Simulation summary

Q: What does DD-PBE0 on HSE06 geometries give for C on O's site in monoclinic ZrO2 (P21/c) (charge -1, spin 1/2, on the O site with 4 Zr at a mean 2.21 Å, about C1 symmetry, nucleus: Zr with 6 O at 2.10 to 2.25 Å and 1 C at 2.24 Å, 2.24 Å from the atom with the most spin) (remark: this charge is never the stable one)?
A: The CQ(⁹¹Zr) is 32.0 MHz and the local spin population from Voronoi analysis is -0.002 electrons.

Q: What does HSE06 give for the Al(Hf)-V(O) associate in monoclinic HZO (#7) (polar orthorhombic phase, Hf and Zr in alternate (001) planes, charge 0, spin 1/2, on the O site with 2 Hf and 2 Zr at a mean 2.19 Å, about C1 symmetry, nucleus: Zr with 6 O at 2.04 to 2.28 Å, 3.45 Å from the atom with the most spin) (remark: not checked against measurements)?
A: The CQ(⁹¹Zr) is 48.8 MHz and the EFG asymmetry parameter η is 0.62.